Computed values

r²SCAN run on Sr3Cu2Ga4 (20-1) surface (C2/m, #12), terminated by Sr over Cu and, on the other side, terminated by Cu over Ga finished: mean surface energy γ = 0.89 J m⁻², average isotropic surface stress (positive = tensile) = -0.1 N/m
r2SCAN+rVV10 run on Cu2HgSnTe2S2 (001) surface (C2, #5), terminated by half a layer of Hg over Te finished: mean surface energy γ = 0.48 J m⁻², average isotropic surface stress (positive = tensile) = 0.5 N/m
r²SCAN run on LiGe (101) surface (I4_1/a, #88), terminated by half a layer of Li over Ge and 2 Li and, on the other side, terminated by half a layer of Li over Li, Ge and Ge finished: mean surface energy γ = 0.69 J m⁻², average isotropic surface stress (positive = tensile) = 0.6 N/m
r²SCAN run on Y6Ni20P13 (10-10) surface (P-6, #174), terminated by half a layer of Y over Ni and, on the other side, terminated by half a layer of Y over P finished: mean surface energy γ = 1.64 J m⁻², average isotropic surface stress (positive = tensile) = 1.2 N/m